PBEsol on HSE06 geometries predicts that the mean line of the regular Si atoms inside the 4H-SiC in a stack of SiO2 on (11-20) 4H-SiC (remark: one small model of the interface; the frozen core made Si's shifts 12% too large in test molecules) has a standard deviation of the site-resolved initial-state Si 2p XPS shifts of 0.04 eV.